{"compound": "monoclinic C8H8I4", "space_group": "P2_1/c", "method": "rVV10", "reciprocal of the direction-averaged inverse hole effective mass [mₑ]": 1.246}
{"compound": "tetragonal Pt8CuAg", "space_group": "P4/m", "method": "r²SCAN", "cell volume per atom [Å^3/atom]": 15}